DFT results

- adsorbate-free Co(0001), surface Co atom (bonded to H and 9 Co, and to S of the adsorbate; 0.1 Å above the adsorbate-free surface's top heavy atom) beside reacted PhSH (split into C6H5S (on Co) and H (on Co)), surface concentration Γ = 1.19 nm⁻²: PBEsol ΔSCF on r2SCAN+rVV10 geometries (remark: its lab check passed, but had no case like this; its calibration, in a metal, may not carry over; other products may be lower; about the mean of a spin-split line) cobalt 2p3/2 electron binding energy below the Fermi level after calibration against a single experimental peak 778.23 eV
- Si-terminated bare CoSi$_{2}$(111) surface (outermost trilayer Si-Co-Si), surface Co atom (bonded to 7 Si, and to C of the adsorbate; 0.3 Å below the adsorbate-free surface's top heavy atom) beside reacted Co(CO)3(NO) (split into C2CoNO3 (on Co and Si) and CO (on Co)), surface concentration Γ = 0.91 nm⁻²: PBEsol ΔSCF on r2SCAN+rVV10 geometries (remark: its lab check passed, but had no case like this; its calibration, in a metal, may not carry over; other products may be lower) cobalt 2p3/2 electron binding energy below the Fermi level after calibration against a single experimental peak 779.09 eV